Relaxed structures from a DFT study of a neutral Te atom on Si's site in clean Si(001)-2×1, with its top layer of As

They can include metastable forms and reference structures, such as a clean host or a free molecule. Learned potentials proposed many of the starting structures, and made any amorphous part.

A slab (As16H32Si207Te), relaxed in r2SCAN+rVV10 with the first 64 atoms held:
256
Lattice="15.3748 0 0 0 15.3748 0 0 0 32.5" pbc="T T F"
H 1.133 1.922 6
H 2.711 1.922 6
H 4.977 1.922 6
H 6.554 1.922 6
H 8.82 1.922 6
H 10.398 1.922 6
H 12.664 1.922 6
H 14.242 1.922 6
H 1.133 5.766 6
H 2.711 5.766 6
H 4.977 5.766 6
H 6.554 5.766 6
H 8.82 5.766 6
H 10.398 5.766 6
H 12.664 5.766 6
H 14.242 5.766 6
H 1.133 9.609 6
H 2.711 9.609 6
H 4.977 9.609 6
H 6.554 9.609 6
H 8.82 9.609 6
H 10.398 9.609 6
H 12.664 9.609 6
H 14.242 9.609 6
H 1.133 13.453 6
H 2.711 13.453 6
H 4.977 13.453 6
H 6.554 13.453 6
H 8.82 13.453 6
H 10.398 13.453 6
H 12.664 13.453 6
H 14.242 13.453 6
Si 0 1.922 6.968
Si 3.844 1.922 6.968
Si 7.687 1.922 6.968
Si 11.531 1.922 6.968
Si 0 5.766 6.968
Si 3.844 5.766 6.968
Si 7.687 5.766 6.968
Si 11.531 5.766 6.968
Si 0 9.609 6.968
Si 3.844 9.609 6.968
Si 7.687 9.609 6.968
Si 11.531 9.609 6.968
Si 0 13.453 6.968
Si 3.844 13.453 6.968
Si 7.687 13.453 6.968
Si 11.531 13.453 6.968
Si 0 0 8.327
Si 3.844 0 8.327
Si 7.687 0 8.327
Si 11.531 0 8.327
Si 0 3.844 8.327
Si 3.844 3.844 8.327
Si 7.687 3.844 8.327
Si 11.531 3.844 8.327
Si 0 7.687 8.327
Si 3.844 7.687 8.327
Si 7.687 7.687 8.327
Si 11.531 7.687 8.327
Si 0 11.531 8.327
Si 3.844 11.531 8.327
Si 7.687 11.531 8.327
Si 11.531 11.531 8.327
Si 1.921 -0.001 9.682
Si 5.766 0 9.688
Si 9.609 0 9.68
Si 13.452 0.001 9.688
Si 1.922 3.844 9.681
Si 5.766 3.844 9.688
Si 9.609 3.844 9.68
Si 13.453 3.844 9.688
Si 1.922 7.687 9.681
Si 5.766 7.687 9.688
Si 9.609 7.687 9.68
Si 13.453 7.687 9.688
Si 1.921 11.532 9.682
Si 5.766 11.531 9.688
Si 9.609 11.531 9.68
Si 13.452 11.53 9.688
Si 1.922 1.922 11.036
Si 5.767 1.923 11.05
Si 9.61 1.923 11.034
Si 1.922 5.766 11.036
Si 5.766 5.766 11.05
Si 9.609 5.766 11.034
Si 13.452 5.766 11.05
Si 1.922 9.609 11.036
Si 5.767 9.608 11.05
Si 9.61 9.609 11.034
Si 1.92 13.453 11.04
Si 5.767 13.453 11.05
Si 9.609 13.453 11.034
Si 13.45 13.453 11.047
Si 13.453 1.923 11.05
Si 13.453 9.609 11.051
Si 0.008 1.924 12.403
Si 3.837 1.923 12.4
Si 7.698 1.923 12.401
Si 11.522 1.923 12.401
Si 0.007 5.765 12.401
Si 3.836 5.766 12.401
Si 7.697 5.766 12.401
Si 11.521 5.766 12.401
Si 0.008 9.608 12.403
Si 3.837 9.608 12.4
Si 7.698 9.608 12.401
Si 11.522 9.608 12.401
Si 0 13.453 12.402
Si 3.838 13.453 12.402
Si 7.698 13.453 12.401
Si 11.521 13.453 12.401
Si 0.007 0.001 13.76
Si 3.835 0.002 13.759
Si 7.704 0.001 13.76
Si 11.516 0.001 13.759
Si 0.011 3.846 13.763
Si 3.832 3.844 13.76
Si 7.703 3.845 13.761
Si 11.516 3.845 13.761
Si 0.011 7.685 13.763
Si 3.832 7.687 13.76
Si 7.703 7.686 13.761
Si 11.516 7.686 13.761
Si 0.007 11.53 13.76
Si 3.835 11.529 13.759
Si 7.704 11.53 13.76
Si 11.516 11.53 13.759
Si 5.772 0.002 15.091
Si 9.611 0.001 15.15
Si 13.446 0.008 15.095
Si 1.923 3.845 15.146
Si 5.768 3.845 15.091
Si 13.449 3.848 15.094
Si 1.922 7.686 15.146
Si 5.768 7.686 15.091
Si 13.449 7.683 15.094
Si 1.921 11.536 15.137
Si 5.772 11.529 15.091
Si 13.446 11.523 15.095
Si 1.921 15.37 15.137
Si 9.61 3.845 15.151
Si 9.61 7.686 15.151
Si 9.611 11.53 15.15
Si 5.771 1.925 16.439
Si 13.438 1.932 16.449
Si 5.767 5.766 16.439
Si 13.445 5.766 16.448
Si 5.771 9.606 16.439
Si 13.438 9.598 16.448
Si 5.777 13.453 16.436
Si 13.461 13.453 16.428
Si 1.913 1.915 16.502
Si 9.61 1.923 16.523
Si 1.924 5.766 16.521
Si 9.61 5.766 16.525
Si 1.913 9.617 16.502
Si 9.61 9.608 16.523
Si 1.939 13.453 16.513
Si 9.615 13.453 16.52
Si 3.876 1.907 17.814
Si 7.65 1.924 17.845
Si 15.329 1.92 17.828
Si 3.891 5.766 17.841
Si 7.645 5.765 17.842
Si 15.331 5.766 17.837
Si 3.875 9.625 17.814
Si 7.651 9.606 17.845
Si 15.329 9.61 17.828
Si 3.904 13.453 17.84
Si 7.652 13.453 17.84
Si 11.587 13.453 17.827
Si 15.347 13.453 17.818
Si 11.56 1.94 17.861
Si 11.566 5.766 17.857
Si 11.56 9.591 17.861
Si 3.927 0.003 19.197
Si 7.637 0.001 19.2
Si 3.885 3.818 19.172
Si 7.624 3.849 19.206
Si 15.3 3.839 19.188
Si 11.561 3.865 19.245
Si 3.885 7.713 19.171
Si 7.624 7.682 19.206
Si 11.561 7.666 19.245
Si 15.3 7.692 19.189
Si 3.928 11.528 19.196
Si 7.637 11.529 19.2
Si 11.613 11.533 19.187
Si 15.333 11.536 19.178
Si 11.613 15.373 19.187
Si 15.332 15.369 19.178
Si 1.91 3.835 20.413
Si 1.91 7.696 20.413
Si 1.939 11.533 20.414
Si 9.632 11.532 20.411
Si 1.939 15.373 20.414
Si 9.632 15.373 20.412
Si 9.568 3.865 20.508
Si 9.568 7.666 20.508
Si 5.739 3.797 20.641
Si 5.739 7.735 20.641
Si 5.785 0.01 20.693
Si 13.451 3.84 20.687
Si 13.451 7.691 20.687
Si 5.785 11.521 20.693
Si 13.482 11.542 20.659
Si 13.482 15.364 20.659
Si 1.947 1.917 21.72
Si 9.649 1.901 21.744
Si 1.869 5.766 21.701
Si 1.948 9.614 21.72
Si 9.649 9.63 21.744
Si 1.944 13.453 21.721
Si 9.636 13.452 21.712
Si 5.596 5.766 21.9
Si 9.587 5.765 21.89
Si 5.821 1.923 22.128
Si 13.496 1.898 22.069
Si 13.432 5.766 22.089
Si 5.819 9.608 22.128
Si 13.495 9.633 22.069
Si 5.788 13.453 22.087
Si 13.479 13.453 22.078
Si 0.203 1.913 23.243
Si 3.695 1.92 23.246
Si 11.425 1.877 23.239
Si 3.615 5.766 23.203
Si 0.203 9.618 23.242
Si 3.694 9.611 23.246
Si 11.423 9.655 23.239
Si 0.198 13.453 23.245
Si 3.691 13.453 23.247
Si 7.891 13.453 23.233
Si 11.386 13.453 23.237
Si 7.951 1.846 23.311
Si 0.15 5.766 23.25
Si 7.95 9.686 23.31
Si 11.392 5.764 23.353
Te 7.625 5.765 23.657
As 3.219 0 24.674
As 11.094 3.735 24.733
As 0.649 3.841 24.667
As 3.204 3.854 24.653
As 0.649 7.691 24.667
As 3.204 7.677 24.653
As 11.091 7.796 24.732
As 0.665 11.534 24.675
As 3.218 11.531 24.675
As 8.369 11.598 24.685
As 10.928 11.556 24.676
As 8.371 15.308 24.683
As 10.929 15.35 24.675
As 0.666 15.372 24.676
As 8.661 3.406 24.986
As 8.658 8.122 24.982

A slab (As16H32Si207Te), relaxed in r2SCAN+rVV10 with the first 64 atoms held:
256
Lattice="15.3748 0 0 0 15.3748 0 0 0 32.5" pbc="T T F"
H 1.133 1.922 6
H 2.711 1.922 6
H 4.977 1.922 6
H 6.554 1.922 6
H 8.82 1.922 6
H 10.398 1.922 6
H 12.664 1.922 6
H 14.242 1.922 6
H 1.133 5.766 6
H 2.711 5.766 6
H 4.977 5.766 6
H 6.554 5.766 6
H 8.82 5.766 6
H 10.398 5.766 6
H 12.664 5.766 6
H 14.242 5.766 6
H 1.133 9.609 6
H 2.711 9.609 6
H 4.977 9.609 6
H 6.554 9.609 6
H 8.82 9.609 6
H 10.398 9.609 6
H 12.664 9.609 6
H 14.242 9.609 6
H 1.133 13.453 6
H 2.711 13.453 6
H 4.977 13.453 6
H 6.554 13.453 6
H 8.82 13.453 6
H 10.398 13.453 6
H 12.664 13.453 6
H 14.242 13.453 6
Si 0 1.922 6.968
Si 3.844 1.922 6.968
Si 7.687 1.922 6.968
Si 11.531 1.922 6.968
Si 0 5.766 6.968
Si 3.844 5.766 6.968
Si 7.687 5.766 6.968
Si 11.531 5.766 6.968
Si 0 9.609 6.968
Si 3.844 9.609 6.968
Si 7.687 9.609 6.968
Si 11.531 9.609 6.968
Si 0 13.453 6.968
Si 3.844 13.453 6.968
Si 7.687 13.453 6.968
Si 11.531 13.453 6.968
Si 0 0 8.327
Si 3.844 0 8.327
Si 7.687 0 8.327
Si 11.531 0 8.327
Si 0 3.844 8.327
Si 3.844 3.844 8.327
Si 7.687 3.844 8.327
Si 11.531 3.844 8.327
Si 0 7.687 8.327
Si 3.844 7.687 8.327
Si 7.687 7.687 8.327
Si 11.531 7.687 8.327
Si 0 11.531 8.327
Si 3.844 11.531 8.327
Si 7.687 11.531 8.327
Si 11.531 11.531 8.327
Si 1.922 0 9.681
Si 5.766 0 9.688
Si 9.609 0 9.681
Si 13.453 0.002 9.685
Si 1.922 3.843 9.681
Si 5.766 3.844 9.688
Si 9.609 3.843 9.681
Si 13.453 3.843 9.688
Si 1.922 7.688 9.681
Si 5.766 7.687 9.688
Si 9.609 7.687 9.681
Si 13.453 7.688 9.688
Si 1.922 11.531 9.681
Si 5.766 11.531 9.688
Si 9.609 11.531 9.681
Si 13.453 11.53 9.686
Si 1.922 1.921 11.037
Si 5.766 1.922 11.05
Si 9.609 1.921 11.037
Si 13.453 1.921 11.05
Si 1.922 5.766 11.036
Si 9.61 5.765 11.036
Si 13.453 5.765 11.049
Si 1.922 9.61 11.037
Si 5.766 9.609 11.05
Si 9.609 9.609 11.037
Si 13.453 9.61 11.05
Si 1.922 13.453 11.037
Si 5.766 13.453 11.049
Si 9.609 13.453 11.036
Si 13.452 13.454 11.04
Si 5.766 5.765 11.05
Si 0.008 1.921 12.403
Si 3.837 1.921 12.403
Si 7.695 1.922 12.403
Si 11.523 1.92 12.402
Si 0.008 5.766 12.401
Si 3.835 5.765 12.402
Si 7.697 5.765 12.402
Si 11.523 5.765 12.402
Si 0.008 9.611 12.402
Si 3.837 9.609 12.402
Si 7.695 9.609 12.403
Si 11.523 9.61 12.403
Si 0.003 13.454 12.394
Si 3.838 13.452 12.402
Si 7.694 13.453 12.402
Si 11.527 13.452 12.395
Si 3.833 -0.001 13.762
Si 7.699 0 13.762
Si 0.012 3.844 13.761
Si 3.832 3.844 13.762
Si 7.702 3.844 13.762
Si 11.519 3.842 13.761
Si 0.012 7.688 13.76
Si 3.831 7.687 13.762
Si 7.701 7.687 13.762
Si 11.519 7.687 13.761
Si 0.009 11.538 13.756
Si 3.834 11.531 13.762
Si 7.699 11.532 13.762
Si 11.521 11.535 13.758
Si 0.01 15.371 13.758
Si 11.52 15.37 13.758
Si 5.766 0 15.1
Si 13.452 -0.001 15.094
Si 1.921 3.842 15.145
Si 5.767 3.843 15.094
Si 9.611 3.841 15.146
Si 13.453 3.844 15.094
Si 1.921 7.69 15.145
Si 5.766 7.687 15.094
Si 9.611 7.688 15.146
Si 13.452 7.686 15.094
Si 1.918 11.54 15.136
Si 5.767 11.53 15.099
Si 9.612 11.538 15.141
Si 13.453 11.531 15.093
Si 1.92 15.368 15.14
Si 9.611 15.368 15.141
Si 5.768 1.925 16.447
Si 13.452 1.922 16.441
Si 5.767 5.765 16.442
Si 13.452 5.765 16.443
Si 5.767 9.605 16.447
Si 13.452 9.607 16.442
Si 13.453 13.452 16.442
Si 1.914 1.913 16.505
Si 9.618 1.912 16.509
Si 1.921 5.767 16.514
Si 9.611 5.764 16.517
Si 1.911 9.622 16.501
Si 9.619 9.617 16.506
Si 1.931 13.453 16.52
Si 5.767 13.452 16.451
Si 9.603 13.453 16.522
Si 3.876 1.912 17.829
Si 7.657 1.91 17.833
Si 11.573 1.921 17.84
Si 15.334 1.919 17.835
Si 3.882 5.768 17.834
Si 7.651 5.763 17.838
Si 11.571 5.765 17.842
Si 15.336 5.764 17.838
Si 3.871 9.624 17.823
Si 7.658 9.617 17.83
Si 11.572 9.607 17.84
Si 15.333 9.609 17.835
Si 11.567 13.452 17.835
Si 15.342 13.45 17.832
Si 3.891 13.454 17.857
Si 7.644 13.451 17.858
Si 3.914 0.009 19.215
Si 7.627 0.005 19.216
Si 3.872 3.835 19.176
Si 7.662 3.832 19.181
Si 11.59 3.843 19.202
Si 15.312 3.841 19.196
Si 3.868 7.704 19.167
Si 7.661 7.697 19.178
Si 11.59 7.685 19.203
Si 15.313 7.687 19.196
Si 3.91 11.525 19.213
Si 7.624 11.521 19.215
Si 11.588 11.531 19.194
Si 15.32 11.531 19.192
Si 11.59 15.372 19.195
Si 15.322 15.37 19.191
Si 1.925 0.001 20.434
Si 9.614 0.003 20.44
Si 1.912 3.839 20.445
Si 1.914 7.689 20.443
Si 1.923 11.526 20.435
Si 9.611 11.524 20.438
Si 5.763 3.628 20.539
Si 9.617 3.843 20.457
Si 9.616 7.682 20.457
Si 5.759 7.916 20.521
Si 5.772 0.004 20.712
Si 13.455 3.839 20.674
Si 13.454 7.688 20.674
Si 5.767 11.526 20.709
Si 13.456 11.539 20.66
Si 13.457 15.362 20.659
Si 1.919 1.919 21.75
Si 1.865 5.764 21.742
Si 1.919 9.608 21.75
Si 1.925 13.451 21.733
Si 9.611 13.451 21.735
Si 9.621 1.92 21.758
Si 9.66 5.762 21.768
Si 9.619 9.607 21.756
Si 13.459 1.901 22.059
Si 13.456 5.763 22.075
Si 13.458 9.625 22.061
Si 5.77 13.452 22.113
Si 13.457 13.45 22.08
Si 5.774 1.904 22.159
Te 5.769 5.77 22.203
Si 5.77 9.626 22.152
Si 0.148 1.904 23.249
Si 0.148 9.625 23.248
Si 11.366 13.449 23.249
Si 0.173 13.451 23.249
Si 3.647 1.932 23.297
Si 7.898 1.935 23.312
Si 11.399 1.9 23.251
Si 0.13 5.764 23.26
Si 11.411 5.761 23.268
Si 3.647 9.594 23.298
Si 7.893 9.588 23.306
Si 11.395 9.623 23.25
Si 7.874 13.45 23.269
Si 3.664 13.451 23.265
Si 3.37 5.762 23.466
Si 8.173 5.752 23.514
As 0.52 3.819 24.691
As 11.046 3.81 24.696
As 0.52 7.709 24.689
As 11.034 7.711 24.695
As 0.627 11.538 24.682
As 3.18 11.536 24.698
As 8.36 11.534 24.701
As 10.913 11.535 24.683
As 0.626 15.366 24.682
As 3.179 15.366 24.699
As 8.363 15.362 24.704
As 10.916 15.361 24.683
As 3.072 3.806 24.797
As 8.495 3.796 24.828
As 3.072 7.719 24.797
As 8.487 7.722 24.82

A slab (As16H32Si207Te), relaxed in r2SCAN+rVV10 with the first 64 atoms held:
256
Lattice="15.3748 0 0 0 15.3748 0 0 0 32.5" pbc="T T F"
H 1.133 1.922 6
H 2.711 1.922 6
H 4.977 1.922 6
H 6.554 1.922 6
H 8.82 1.922 6
H 10.398 1.922 6
H 12.664 1.922 6
H 14.242 1.922 6
H 1.133 5.766 6
H 2.711 5.766 6
H 4.977 5.766 6
H 6.554 5.766 6
H 8.82 5.766 6
H 10.398 5.766 6
H 12.664 5.766 6
H 14.242 5.766 6
H 1.133 9.609 6
H 2.711 9.609 6
H 4.977 9.609 6
H 6.554 9.609 6
H 8.82 9.609 6
H 10.398 9.609 6
H 12.664 9.609 6
H 14.242 9.609 6
H 1.133 13.453 6
H 2.711 13.453 6
H 4.977 13.453 6
H 6.554 13.453 6
H 8.82 13.453 6
H 10.398 13.453 6
H 12.664 13.453 6
H 14.242 13.453 6
Si 0 1.922 6.968
Si 3.844 1.922 6.968
Si 7.687 1.922 6.968
Si 11.531 1.922 6.968
Si 0 5.766 6.968
Si 3.844 5.766 6.968
Si 7.687 5.766 6.968
Si 11.531 5.766 6.968
Si 0 9.609 6.968
Si 3.844 9.609 6.968
Si 7.687 9.609 6.968
Si 11.531 9.609 6.968
Si 0 13.453 6.968
Si 3.844 13.453 6.968
Si 7.687 13.453 6.968
Si 11.531 13.453 6.968
Si 0 0 8.327
Si 3.844 0 8.327
Si 7.687 0 8.327
Si 11.531 0 8.327
Si 0 3.844 8.327
Si 3.844 3.844 8.327
Si 7.687 3.844 8.327
Si 11.531 3.844 8.327
Si 0 7.687 8.327
Si 3.844 7.687 8.327
Si 7.687 7.687 8.327
Si 11.531 7.687 8.327
Si 0 11.531 8.327
Si 3.844 11.531 8.327
Si 7.687 11.531 8.327
Si 11.531 11.531 8.327
Si 1.922 0.002 9.677
Si 5.766 0.001 9.689
Si 9.609 0.001 9.68
Si 13.453 0.001 9.688
Si 1.922 3.844 9.679
Si 5.765 3.844 9.689
Si 9.609 3.844 9.681
Si 13.453 3.843 9.689
Si 1.922 7.687 9.679
Si 5.765 7.688 9.689
Si 9.609 7.687 9.681
Si 13.453 7.687 9.689
Si 1.922 11.529 9.677
Si 5.765 11.53 9.689
Si 9.609 11.531 9.68
Si 13.453 11.53 9.689
Si 1.922 1.923 11.034
Si 9.609 1.922 11.037
Si 1.922 5.766 11.034
Si 9.609 5.766 11.037
Si 1.922 9.608 11.034
Si 9.609 9.609 11.037
Si 1.922 13.453 11.024
Si 5.765 13.453 11.049
Si 9.609 13.453 11.034
Si 13.453 13.453 11.049
Si 5.765 1.922 11.052
Si 13.454 1.922 11.052
Si 5.765 5.766 11.051
Si 13.453 5.765 11.051
Si 5.765 9.609 11.052
Si 13.453 9.609 11.052
Si 0.011 1.923 12.402
Si 3.833 1.923 12.402
Si 7.697 1.923 12.404
Si 11.522 1.922 12.404
Si 0.01 5.765 12.402
Si 3.833 5.766 12.402
Si 7.695 5.766 12.403
Si 11.523 5.765 12.403
Si 0.01 9.608 12.402
Si 3.833 9.608 12.402
Si 7.696 9.609 12.404
Si 11.521 9.609 12.404
Si 0.014 13.452 12.393
Si 3.829 13.454 12.393
Si 7.697 13.453 12.401
Si 11.522 13.453 12.4
Si 7.701 -0.001 13.761
Si 0.016 3.844 13.762
Si 3.828 3.845 13.763
Si 7.701 3.845 13.763
Si 11.517 3.844 13.763
Si 0.015 7.686 13.763
Si 3.828 7.687 13.763
Si 7.7 7.687 13.763
Si 11.517 7.686 13.763
Si 0.019 11.535 13.754
Si 3.824 11.535 13.754
Si 7.701 11.533 13.761
Si 11.516 11.532 13.761
Si 0.019 15.371 13.754
Si 3.824 15.371 13.755
Si 11.517 15.373 13.76
Si 1.921 -0.001 15.149
Si 9.609 0 15.15
Si 5.764 3.844 15.09
Si 9.61 3.842 15.15
Si 13.454 3.841 15.09
Si 5.764 7.689 15.091
Si 9.608 7.689 15.15
Si 13.454 7.688 15.089
Si 1.922 11.532 15.149
Si 5.758 11.539 15.078
Si 9.609 11.531 15.15
Si 13.459 11.538 15.078
Si 5.759 15.368 15.079
Si 13.46 15.366 15.077
Si 1.923 3.846 15.153
Si 1.921 7.686 15.153
Si 5.753 1.912 16.422
Si 13.465 1.909 16.421
Si 5.764 5.767 16.439
Si 13.454 5.764 16.437
Si 5.752 9.622 16.423
Si 13.464 9.62 16.421
Si 5.762 13.454 16.434
Si 13.455 13.452 16.433
Si 1.922 1.923 16.522
Si 9.609 1.923 16.522
Si 1.922 5.766 16.527
Si 9.609 5.766 16.522
Si 1.921 9.609 16.522
Si 9.608 9.608 16.522
Si 1.921 13.453 16.522
Si 9.608 13.453 16.526
Si 3.887 1.921 17.836
Si 7.634 1.903 17.82
Si 11.583 1.906 17.819
Si 15.332 1.917 17.834
Si 3.893 5.766 17.843
Si 7.638 5.767 17.839
Si 11.58 5.765 17.835
Si 15.325 5.765 17.842
Si 3.885 9.614 17.835
Si 7.634 9.626 17.82
Si 11.583 9.627 17.819
Si 15.33 9.611 17.834
Si 3.89 13.453 17.838
Si 7.634 13.454 17.838
Si 11.583 13.453 17.837
Si 15.327 13.453 17.837
Si 3.907 0.001 19.197
Si 15.309 -0.001 19.197
Si 3.907 3.843 19.199
Si 7.574 3.826 19.163
Si 11.645 3.827 19.161
Si 15.311 3.84 19.195
Si 3.906 7.691 19.197
Si 7.573 7.705 19.162
Si 11.643 7.705 19.162
Si 15.31 7.689 19.197
Si 3.906 11.533 19.198
Si 7.615 11.534 19.198
Si 11.599 11.534 19.197
Si 15.309 11.531 19.196
Si 7.617 15.372 19.198
Si 11.601 15.373 19.197
Si 9.612 3.496 20.2
Si 9.608 8.034 20.202
Si 1.921 3.839 20.42
Si 1.92 7.693 20.42
Si 1.921 11.533 20.421
Si 9.607 11.558 20.41
Si 9.609 15.347 20.41
Si 1.92 15.373 20.421
Si 5.759 3.838 20.691
Si 13.457 3.837 20.688
Si 5.761 7.693 20.69
Si 13.458 7.696 20.689
Si 5.762 11.538 20.684
Si 13.452 11.538 20.681
Si 5.764 15.369 20.683
Si 13.454 15.368 20.682
Te 9.586 5.765 21.596
Si 1.92 1.919 21.723
Si 1.917 5.766 21.714
Si 1.92 9.613 21.723
Si 1.92 13.453 21.726
Si 9.608 13.453 21.722
Si 9.608 1.841 21.75
Si 9.605 9.69 21.751
Si 5.759 1.914 22.098
Si 13.456 1.914 22.096
Si 5.729 5.766 22.089
Si 13.479 5.766 22.083
Si 5.759 9.616 22.098
Si 13.456 9.618 22.096
Si 5.761 13.454 22.097
Si 13.454 13.453 22.096
Si 7.86 13.455 23.249
Si 11.356 13.452 23.25
Si 0.18 1.917 23.253
Si 3.659 1.917 23.255
Si 7.861 1.898 23.258
Si 11.355 1.9 23.258
Si 0.187 5.766 23.26
Si 3.646 5.765 23.26
Si 0.18 9.614 23.254
Si 3.659 9.614 23.255
Si 7.859 9.634 23.26
Si 11.354 9.632 23.257
Si 0.176 13.454 23.254
Si 3.664 13.453 23.255
Si 7.732 5.769 23.409
Si 11.458 5.763 23.379
As 0.643 0 24.683
As 3.195 -0.001 24.683
As 0.641 3.84 24.681
As 3.193 3.84 24.683
As 8.334 3.815 24.7
As 10.884 3.815 24.694
As 0.642 7.692 24.682
As 3.194 7.691 24.682
As 8.332 7.721 24.705
As 10.883 7.714 24.691
As 0.644 11.533 24.683
As 3.196 11.532 24.684
As 8.329 11.544 24.687
As 10.884 11.54 24.688
As 8.331 15.366 24.688
As 10.887 15.364 24.687
